r²SCAN predicts that Bi2CmTiNbO9 [P21] has a field gradient Vzz (Ti) of -2.82 ×10²¹ V/m², a field gradient's asymmetry (Ti) of 0.93, a quadrupole coupling size (Ti) of 16.9 MHz, a highest NQR line (Ti) of 3.28 MHz, a field gradient Vzz (Nb) of 4.17 ×10²¹ V/m² and a field gradient's asymmetry (Nb) of 0.76.
HSE06 gives triclinic C₅H₁₁N₂O₅P [P1̄, no. 2] a computed least direct gap of 4.64 eV and a computed band gap with spin-orbit coupling of 4.54 eV.
r²SCAN gives triclinic CuZnP₂O₇ [P1̄, no. 2] an elastic constant (C11) of 182 GPa, an elastic constant (C12) of 120 GPa, an elastic constant (C13) of 103 GPa, an elastic constant (C22) of 282 GPa, an elastic constant (C23) of 83.9 GPa and an elastic constant (C33) of 159 GPa.
r²SCAN+U predicts that tetragonal Ba₂ZrWO₆ [I4/mmm, no. 139] has a hole mass (in the ab plane) of 3.8 m_e and a hole mass (along c) of 3.9 m_e.
r²SCAN gives tetragonal BaSrCa₂Au [P4/mmm, no. 123] a wavelength (dip in reflectance) of 520 nm and a reflectance (dip in reflectance) of 46 %.
r²SCAN shifted to the HSE06 gap gives orthorhombic NbO(PO4) [Pnma] an onset of direct absorption at 1 per μm of 3.81 eV, a computed onset above band gap of 0.05 eV, an onset of direct absorption at 10 per μm of 4.60 eV, a direct absorption at 589 nm of 0.00 per μm and an efficiency of an ideal solar cell 0.5 μm thick by direct absorption of 0.2 %.
r²SCAN+U predicts that CeScO3 [Pnma] has a net magnetic moment of 0.0 μB per atom.
r²SCAN gives orthorhombic Cu₃Sb₂ [Ibam, no. 72] a field gradient Vzz (Sb) of 3.05 ×10²¹ V/m², a field gradient's asymmetry (Sb) of 0.62, a quadrupole coupling size (Sb) of 40.1 MHz and a highest NQR line (Sb) of 11.3 MHz.
r²SCAN + SOC gives rhombohedral TlAg₂RhBr₆ [R3̄, no. 148] a valence spin splitting of 0.00 meV, a valence spin splitting coefficient α of 0.00 eV Å, a conduction spin splitting of 0.00 meV and a conduction spin splitting coefficient α of 0.00 eV Å.
r²SCAN predicts that monoclinic CoPt₈Cu₂ [C2/m, no. 12] has a sizes of spin moments (with spin-orbit coupling, Co) of 2.28 μB, a sizes of spin moments (with spin-orbit coupling, Pt) of 0.13 μB and a net spin moment (with spin-orbit coupling) of 3.20 μB per formula unit.
r²SCAN+rVV10 predicts that KBiCuCl6 [C2] has an electron mass (at 4° from [101]) of 4.5 m_e, an electron mass (along b) of 7.3 m_e and an electron mass (at 7° from [10−1]) of 14 m_e.
r²SCAN + SOC predicts that monoclinic Li₂ZrSn₃S₆ [C2/m, no. 12] has a valence spin splitting of 0.00 meV, a valence spin splitting coefficient α of 0.00 eV Å, a conduction spin splitting of 0.00 meV and a conduction spin splitting coefficient α of 0.00 eV Å.
r²SCAN gives tetragonal Ti₃FeIr₂ [P4/mmm, no. 123] a states at Fermi level with spin-orbit coupling of 0.55 per eV per atom and a cohesive energy with spin-orbit coupling of 5.94 eV/atom.
r²SCAN predicts that TaGe [Immm] has a shear modulus of 84.1 GPa, a Young's modulus of 217 GPa, a Poisson ratio of 0.29, a density of 12.1 g/cm³, a hydrostatic bulk modulus of 163 GPa and a universal anisotropy index of 0.53.
r²SCAN+rVV10 predicts that triclinic C₉H₉NO₂ [P1̄, no. 2] has an elastic constant (C24) of 0.0 GPa, an elastic constant (C25) of 0.4 GPa, an elastic constant (C26) of -8.1 GPa, an elastic constant (C34) of 6.6 GPa, an elastic constant (C35) of -5.5 GPa and an elastic constant (C36) of -2.6 GPa.
r²SCAN gives C15 HfCo₂ a plasma frequency of 3.25 eV, a rms Fermi velocity of 3.61 ×10⁵ m/s, a resistivity times mean free path of 18.1 ×10⁻¹⁶ Ω m² and a spin polarisation of current of 54 %.
r²SCAN+rVV10 gives C8H8CdN6S2 [P21/c] a mean Bader charge (Cd) of 1.28 e, a mean Bader charge (C) of 0.61 e, a mean Bader charge (N) of -1.35 e, a mean Bader charge (H) of 0.22 e and a mean Bader charge (S) of 0.13 e.
r²SCAN gives Mg2AgAu4Sn [R-3m] a field gradient Vzz (Sn) of 1.27 ×10²¹ V/m² and a field gradient's asymmetry (Sn) of 0.00.
r²SCAN+rVV10 gives rhombohedral Cs₄CeAc₃Se₈ [R3̄m, no. 166] a computed band gap of 1.1 eV.
r²SCAN+rVV10 predicts that rhombohedral Sr₂ZnAl [R3m, no. 160] has an absorption of a small sphere in water (400 to 700 nm) of 49 μm²/μm³ and an absorption of a small sphere in water (700 to 1350 nm) of 8.3 μm²/μm³.
HSE06 predicts that rhombohedral Gd₂(CN₂)₃ [R3̄c, no. 167] has a computed band gap of 5.2 eV.
r²SCAN+rVV10 predicts that monoclinic Cs₂Cu₂CdBr₆ [C2/m, no. 12] has an electron density of states mass of 0.25 m_e, an effective density of conduction states at 300 K of 3.1e+18 per cm³, a distance to the next conduction band of 2.75 eV, a hole mass of 2.1 m_e, a hole density of states mass of 3.5 m_e and an effective density of valence states at 300 K of 1.6e+20 per cm³.
r²SCAN+rVV10 gives monoclinic C₁₅H₁₀O₃ [Cc, no. 9] a mean Bader charge (C) of 0.16 e, a mean Bader charge (H) of 0.13 e and a mean Bader charge (O) of -1.22 e.
r²SCAN gives Y5Ru2Sn [I4/mcm] a states at the Fermi level of 0.77 per eV per atom.
r²SCAN predicts that tetragonal HfPd₅Si [P4/mmm, no. 123] has an interband ε2 (0.5 eV) of 8.0, an interband ε2 (0.75 eV) of 15, an interband ε2 (1 eV) of 18, an interband ε2 (1.25 eV) of 23, an interband ε2 (1.5 eV) of 25 and an interband ε2 (2 eV) of 32.
r²SCAN gives Hf4O [Fdd2] a permittivity at 633 nm (ε1) of 5.7 and a permittivity at 633 nm (ε2) of 22.
r²SCAN predicts that tetragonal Ti₂Nb₂Co [I4/mmm, no. 139] has a quadrupole coupling size (Nb) of 13.5 MHz, a highest NQR line (Nb) of 2.25 MHz, a field gradient Vzz (Co) of -4.37 ×10²¹ V/m², a field gradient's asymmetry (Co) of 0.00, a quadrupole coupling size (Co) of 44.4 MHz and a highest NQR line (Co) of 9.52 MHz.
r²SCAN gives trigonal MgRhF₆ [P312, no. 149] a volume of 12 Å³ per atom.
r²SCAN gives monoclinic CuPt₂S₄ [P2/m, no. 10] a distance to the next valence band of 0.49 eV.
r²SCAN predicts that tetragonal FePt₅Bi [P4/mmm, no. 123] has a net magnetic moment of 0.0 μB per atom.
r²SCAN+rVV10 predicts that PdPtBi4 [P4/mmm] has an absorption of a small sphere in water (400 to 700 nm) of 15 μm²/μm³ and an absorption of a small sphere in water (700 to 1350 nm) of 5.0 μm²/μm³.
r²SCAN gives monoclinic La₂Cr₃Si₄ [P2₁/c, no. 14] an electrons per atom (filled shells, Si 3p) of 3.0 and a band centre from the Fermi level (filled shells, Si 3p) of -2.81 eV.